step in which adsorbed MoF5 and adsorbed Al react to give adsorbed MoF4 and adsorbed AlF on Mo(110); harmonic transition-state theory on rev-vdW-DF2 (remark: this method missed its lab check on barriers; only an estimate, as no saddle converged); log₁₀(k1/s⁻¹), forward step, per site with θ = 1 for each adsorbed reactant, T = 200 °C 9.0; log₁₀(k1/s⁻¹), forward step, per site with θ = 1 for each adsorbed reactant, T = 300 °C 9.6; log₁₀(k1/s⁻¹), forward step, per site with θ = 1 for each adsorbed reactant, T = 400 °C 10.1; log10 of the reverse rate constant in s⁻¹ at 300 °C, per site at unit coverages -2.5
Ru(0001) surface reaction AlH2(N(CH3)3) → AlH2 + N(CH3)3 (all species adsorbed); harmonic transition-state theory on rev-vdW-DF2 (remark: this method missed its lab check on barriers); log10(k1/s⁻¹), forward step, T = 200 °C 0.1; log10(k1/s⁻¹), forward step, T = 300 °C 2.5; log10(k1/s⁻¹), forward step, T = 400 °C 4.2; log10 of the reverse rate constant in s⁻¹ at 300 °C, per site at unit coverages 6.7